Calculated properties

Calculations on the scandium iron silicide ScFe₂Si₂ [I4/mmm] with r2SCAN yield a density ρ of 4.92 g cm⁻³, a cohesive energy of the solid of 5.08 eV per atom and a DOS(EF) of 0.349 per eV per atom.
Calculations on the thallium molybdenum chloride Tl₃MoCl₅ [Cmcm] with r2SCAN+U+rVV10 yield a density ρ of 5.85 g cm⁻³ and an energy relative to competing phases of 101 meV atom⁻¹.